Fe2Co3 (R-3m) | LDA | magnetic moment 2.00 μB per atom